Calculated properties

formula; space group; case; method; result
La3CoO6; Cmc2_1; at 600 kelvin; r2SCAN+U; "lattice thermal conductivity within one 100 nm grain (a) 1.3 W/(m K); lattice thermal conductivity within one 100 nm grain (b) 1.2 W/(m K); lattice thermal conductivity within one 100 nm grain (c) 1.7 W/(m K)"
Sn4GeSe5; I4; hole transport; HSE06 + spin-orbit coupling; "Seebeck coefficient at 300 K (doping 1e+18 per cm³) 418 μV/K; Seebeck coefficient at 300 K (doping 1e+19 per cm³) 226 μV/K; Seebeck coefficient at 300 K (doping 1e+20 per cm³) 86 μV/K; Seebeck coefficient at 300 K (doping 1e+21 per cm³) 39 μV/K"